Calculated properties

| formula | space group | case | functional | remark | result |
|---|---|---|---|---|---|
| PtP2O7 | P-1 | - | DFT-r2SCAN | without LO-TO splitting | highest zone-center phonon 1209 cm-1 |
| Mg3CuO4 | Pm-3m | - | DFT-r2SCAN | has imaginary modes; may be too low, without LO-TO splitting | highest phonon frequency 609 cm-1 |
| BeLi2H4 | P2_1/c | - | DFT-r2SCAN | - | vibrational free energy (50 K) 144 meV/atom; vibrational free energy (100 K) 143 meV/atom; vibrational free energy (200 K) 139 meV/atom; vibrational free energy (298 K) 130 meV/atom; vibrational free energy (600 K) 80 meV/atom; vibrational free energy (1000 K) -30 meV/atom |
| Ga7Te10 | R32 | - | r²SCAN and r²SCAN+rVV10 | signs depend on the cell's orientation | Pockels coefficient (r11) 1.92 pm/V; Pockels coefficient (r41) 0.29 pm/V |
| HfYSbO6 | P-31c | at 300 K | DFT-r2SCAN | - | frequency below which heat is carried in 100 nm grains (50%) 78 cm-1; frequency below which heat is carried in 100 nm grains (90%) 248 cm-1 |
| WFeZn2O6 | P1 | - | r²SCAN+U and HSE06 | signs depend on the cell's orientation | piezoelectric stress coefficient (e21) 0.18 C/m²; piezoelectric stress coefficient (e22) 0.05 C/m²; piezoelectric stress coefficient (e23) 0.13 C/m²; piezoelectric stress coefficient (e24) 0.40 C/m²; piezoelectric stress coefficient (e25) 0.01 C/m²; piezoelectric stress coefficient (e26) 0.25 C/m² |
| FeGeO3 clinopyroxene | - | - | r²SCAN+U and HSE06 | - | strongest infrared line 737 cm-1; strongest infrared line's intensity 502 km/mol; total infrared intensity 2890 km/mol; highest polar longitudinal frequency 863 cm-1 |
| Na4P2S6 | C2/m | at 300 K | DFT-r2SCAN | - | lattice thermal conductivity (a) 1.2 W/(m K); lattice thermal conductivity (b) 1.5 W/(m K); lattice thermal conductivity (c) 1.4 W/(m K) |
| CaMn3(P2O7)2 | P21/c | - | r²SCAN+U | without LO-TO splitting | highest zone-center phonon 1214 cm-1 |
| Ho2Si2O7 | Pnma | at 300 K | DFT-r2SCAN | - | lattice thermal conductivity (a) 4.8 W/(m K); lattice thermal conductivity (b) 6.2 W/(m K); lattice thermal conductivity (c) 5.8 W/(m K) |
| tetragonal MoMgSr2O6 | - | - | DFT-r2SCAN | - | mean on site force constant (Sr) 98 N/m; mean on site force constant (Mg) 183 N/m; mean on site force constant (Mo) 585 N/m; mean on site force constant (O) 199 N/m |
| K3Ta3O12B2 | P-62m | electrons | HSE06+SOC | - | Seebeck coefficient at 900 K (doping 1e+18 per cm³) -618 μV/K; Seebeck coefficient at 900 K (doping 1e+19 per cm³) -422 μV/K; Seebeck coefficient at 900 K (doping 1e+20 per cm³) -237 μV/K; Seebeck coefficient at 900 K (doping 1e+21 per cm³) -101 μV/K |
| CuNd3SiS7 | P6_3 | at 600 K | DFT-r2SCAN | - | lattice thermal conductivity within one 100 nm grain (a) 0.95 W/(m K); lattice thermal conductivity within one 100 nm grain (b) 0.95 W/(m K); lattice thermal conductivity within one 100 nm grain (c) 1.3 W/(m K) |
| NbTaO5 | Cc | - | DFT-r2SCAN | - | vibrational free energy (50 K) 69 meV/atom; vibrational free energy (100 K) 68 meV/atom; vibrational free energy (200 K) 58 meV/atom; vibrational free energy (298 K) 41 meV/atom; vibrational free energy (600 K) -47 meV/atom; vibrational free energy (1000 K) -218 meV/atom |
| MoK2O4 | C2/m | - | DFT-r2SCAN | - | mean on site force constant (K) 40 N/m; mean on site force constant (Mo) 990 N/m; mean on site force constant (O) 244 N/m |
| Ba4Te3Se | Cmmm | electrons | HSE06+SOC | - | Seebeck coefficient at 300 K (doping 1e+18 per cm³) -487 μV/K; Seebeck coefficient at 300 K (doping 1e+19 per cm³) -291 μV/K; Seebeck coefficient at 300 K (doping 1e+20 per cm³) -119 μV/K; Seebeck coefficient at 300 K (doping 1e+21 per cm³) -31 μV/K |